DFT results

r²SCAN ΔSCF on r²SCAN+rVV10 geometries predicts that a surface Ru atom (bonded to 6 Al and 4 Ru, and to Cl of the adsorbate; 0.1 Å above the adsorbate-free surface's top heavy atom; one of 4 alike) beside intact adsorbed WCl6 on clean RuAl(110) surface (at a coverage of 1.00/nm²) (remark: its lab check passed, but had no case like this; its calibration, in a metal, may not carry over; at best metastable, as a reacted form is lower) has a binding energy of the Ru 3d5/2 photoemission line (zero at the Fermi level, calibrated using one measured line) of 278.58 eV.
PBEsol ΔSCF on r²SCAN+rVV10 geometries gives a surface Ru atom (bonded to 9 Ru, and to 2 C of the adsorbate; 0.1 Å above the adsorbate-free surface's top heavy atom) beside the adsorbed product of the step Pt(MeCp)Me3 → C9H15Pt* + H* (Pt(MeCp)Me3 dissociates at a C-H bond of the ring's methyl) on bare (0001)-oriented ruthenium surface (at a coverage of 0.99/nm²) (remark: its lab check passed, but had no case like this; the product may have lower forms) a binding energy of the Ru 3d5/2 photoemission line (zero at the Fermi level, calibrated using one measured line) of 279.69 eV and a binding energy offset of the ruthenium 3d5/2 photoemission peak from the substrate's own peak of -0.30 eV.